| Crystal | Symmetry | System | Method | Remark | Result |
|---|---|---|---|---|---|
| Ga4Se7S | P1 | - | GGA-PBEsol | - | orientationally averaged effective hole mass (harmonic average) 2.200 m_e; Hill shear modulus 17.54 GPa; aggregate Young's modulus Y (VRH) 42.46 GPa; maximum zone-centre phonon frequency ω_max of the modelled cell 364.1 cm⁻¹; ΔE_mix vs. P1 GaSe2 and P1 GaS2 0.143 meV atom⁻¹; ν_VRH 0.210 |
| Sr2Fe3O5 | Cmmm | - | r²SCAN | doubtful: two programs disagree under PBEsol | b-axis length 19.70 Å |
| Ga1 Li3 | Fm-3m | - | HSE | - | DOS near EF (about ±0.2 eV) 0.341 states/eV per atom; ⟨vF⟩ 9.467 10⁵ m/s |
| Hf2 N4 V1 Zr1 | Pmm2 | on the lattice of Hf2ZrTaN4 | HSE | - | theoretical Eg 0.00 eV |